Task: estimate the RPBE result for ordered Mg0.75Cd0.25O (P-43m, #215).
Answer: energy of mixing from CdO and MgO in the F-43m structure 11.22 meV/atom